| Crystal | Case | Method | Remark | Mean energy of the second-lowest minority-spin tungsten d level in the conduction band above the valence band maximum [eV] | Lower band edge of the second-lowest W d minority-spin level in the CB above the VB edge [eV] | top of the second-lowest minority-spin W d state within the conduction band, measured from the VBM [eV] | Occupation of the second-lowest minority-spin W d level in the CB [%] | W share of the second-lowest minority-spin W d level in the conduction band [%] |
|---|---|---|---|---|---|---|---|---|
| W-doped rutile GeO$_{2}$ (P42/mnm) with 2.08% of the Ge sites substituted (7.5×10²⁰ cm⁻³) | periodic array of neutral dopants, at the undoped r2SCAN lattice, site symmetry mmm, no spin-orbit coupling | DFT-r2SCAN | not checked against measurements; another form is close in energy, and other methods may prefer it; dopant states pin the Fermi level, so the carrier count is an estimate | 4.48 | 4.34 | 4.65 | 0.0 | 65 |